DFT results

Experimentally, Ca2Ge7O16 (P-4b2) has an optical gap of 5.5 eV (powder, diffuse reflectance). HSE gives Ca2Ge7O16 (P-4b2, no. 117) a calculated E_gap of 5.06 eV. r2SCAN+rVV10 predicts that Pb4SeCl6 (Cm, no. 8) has a density of 6.34 g/cc, an energy relative to the most stable decomposition products of 28 meV/atom and an energy of cohesion of 3.38 eV per atom. r2SCAN+rVV10 predicts that the (010) surface of NaGe3SbTe5 (Cm) has a surface energy γ of 0.47 J m⁻². r²SCAN predicts that Tb2Tl (Pmmn) has an elongation of the equilibrium crystal shape of 1.17, a Wulff shape flatness of 1.01, a percentage area of the main crystallographic form in the equilibrium habit of 34 %, a weighted surface energy γ̄ (Wulff shape) of 1.02 J m⁻², a sphericity of the equilibrium crystal shape of 0.94 and an A({0001})/A_total from the Wulff construction of 0.0 %. r²SCAN predicts that CuGa7As6Te2 (P-4m2, no. 115) has an ionisation energy of a hydrogen-like donor of 2.9 meV, an orbit radius of a donor electron in the hydrogenic model of 175.5 angstrom and a total (electronic + ionic) dielectric constant ε_0 for screening of a point charge of 14.2. r²SCAN predicts that Au2GaBO4 (I-4, no. 82) has a net magnetization of 0.00 Bohr magnetons per atom. GGA-PBEsol predicts that TaMn3 (P3m1, no. 156) has a shear modulus G of 95 GPa and a tensile modulus of 253 GPa. r²SCAN predicts that PbGe7 (P-43m, no. 215) has a shear modulus G of 42 GPa and a tensile modulus of 102 GPa. r²SCAN gives CePtSi (I41md, no. 109) (remark: the magnetic order is undecided) a net magnetization of 0.00 Bohr magnetons per atom. r²SCAN gives the (0 1 0) Gd11InAl20O48 surface (F222, no. 22) (remark: may be polar) a surface energy γ of 2.06 J m⁻². r²SCAN predicts that Nd4ZrN5 (I4, no. 79) has an E_f of -1.67 eV per atom. r2SCAN+rVV10 predicts that YB6 (Pm-3m, no. 221) has a surface energy γ of the lowest-energy face in its most stable termination of 1.63 J m⁻² and a work function of the most stable termination of the lowest-energy surface of 4.24 eV. r²SCAN gives the (010) surface of MgCoGa2 (Cmcm) (no spin) a work function Φ of 3.24 eV. r²SCAN gives the (01-12) surface of Sr9Sn3O2 (P-3m1) an ionization energy of 1.97 eV. r²SCAN gives VMnCo4Si2 (R-3m, no. 166) a shear modulus G of 121 GPa and a tensile modulus of 309 GPa. r²SCAN gives a neutral O vacancy in TmSc(BO3)2 (R-3) (O-rich) an E_form of 6.91 eV. r2SCAN+rVV10 predicts that BeSnAsP (Cc, no. 9) has a density of 4.65 g/cc, an energy relative to the most stable decomposition products of 2 meV/atom and an energy of cohesion of 3.76 eV per atom. r2SCAN+rVV10 predicts that NaLuO2 (R-3m) has an elongation of the equilibrium crystal shape of 1, a Wulff shape flatness of 1.16, a percentage area of the main crystallographic form in the equilibrium habit of 84 %, a weighted surface energy γ̄ (Wulff shape) of 1.06 J m⁻², a formation energy of a 5 nm nanoparticle of -2.988 eV per atom and a sphericity of the equilibrium crystal shape of 0.84. r2SCAN+rVV10 gives PdMo7Se16 (P1, no. 1) a net magnetization of 0.00 Bohr magnetons per atom. HSE gives CuAu-ordered Ga0.5Al0.5As a cell volume per atom of 22.9 Å³ per atom. r²SCAN gives the (100) surface of ZrNbO4F (P2221) an ionization energy of 8.60 eV. the study of adsorption in BEEF-vdW (on RPBE's structures) predicts that the (1 1 4) Pt3CuZn4 surface (I4/mmm, no. 139) (slab: large) has a BEEF-vdW error estimate for E_ads(H) of 0.11 eV, a BEEF-vdW error estimate for E_ads(S) of 0.20 eV and a BEEF-vdW error estimate for the adsorption energy of hydrogen relative to that of sulfur of 0.20 eV. r2SCAN+rVV10 predicts that AgGe2Te3 (P-1, no. 2) has a bulk modulus K of 30 GPa. r²SCAN gives YSc5N6 (C2/m, no. 12) an E_f of -2.10 eV per atom. r²SCAN gives the (0 0 1) MoPt2-type VPt2 surface a surface energy γ of 2.19 J m⁻². r²SCAN predicts that the point defect Va(Cu)× in Cu2HgSnTe2S2 (C2, no. 5) has a change in total cell magnetization due to one vacancy of 0.00 μ_B. r2SCAN+U predicts that perovskite HoMnO3 has a bulk modulus K of 179 GPa. r²SCAN predicts that the (0001) Fe2Co3Si surface (P-3m1, no. 164) (slab: large) has an O adsorption energy (r2SCAN) of -0.346 eV. r2SCAN+U predicts that BaNi2F6 (P-31m, no. 162) has an elongation of the equilibrium crystal shape of 1, a Wulff shape flatness of 1.06, a weighted surface energy γ̄ (Wulff shape) of 0.53 J m⁻², a formation energy of a 5 nm nanoparticle of -2.867 eV per atom and a sphericity of the equilibrium crystal shape of 0.91. r2SCAN, at 300 K with vibrations gives spinel Ni2GeO4 a vibrationally corrected r²SCAN volume at room temperature of 10.03 Å³ per atom. r²SCAN predicts that Nb2Mo2AlC3 (P3m1, no. 156) (spin-unpolarized) has a density of 7.35 g/cc, an energy of cohesion of 6.72 eV per atom and a density of states at the Fermi level of 0.445 per eV per atom. the study of a defect in HSE06 (on r2SCAN+rVV10's structures) predicts that Te on I's site in Cs3Bi2I6Br3 (P-3m1) has a donor ionisation energy E_C − E_D calculated with HSE06 of 1.29 eV, a HSE06 defect acceptor level above the VBM of 1.24 eV and a HSE06-calculated depth ΔE of the deepest defect level from the closer of E_c and E_v of 1.24 eV.